CoW in Pmma, #51 by PBEsol+DMFT → largest lasting moment of a d shell in the paramagnet 0.153 μB, largest instantaneous moment of a d shell 1.466 μB, mass enhancement of the quasiparticles 1.236
NiAs-type SnIr by HSE06 hybrid DFT (remark: doubtful: it includes the strain energy of another functional's geometry) → energy of formation -0.4 eV/atom
Ti3Hf3Te4Se2 in R32, #155, superlattice, 1/1 stacking by GGA-PBEsol → density of states within about 0.4 eV of the Fermi level 0.318 states/eV per atom
FeCo3Ga2 in Cmmm by r2SCAN meta-GGA → calculated band gap 0.0 eV
yttrium nickel borocarbide in I4/mmm, #139 by GGA-PBEsol → energy of formation -0.6 eV/atom
BiNiRhSrSb in P4/nmm, #129, superlattice, 1/1 stacking by HSE06 hybrid DFT → density of states within about 0.4 eV of the Fermi level 0.484 states/eV per atom
Fe4Pt6CoNi in P4/mmm, 1 + 1 superlattice by PET-OMat-S (machine-learned potential) → bulk modulus 174 GPa
Ti2HfN in Cmc2_1, #36 by SevenNet-0 (machine-learned potential) → bulk modulus 125 GPa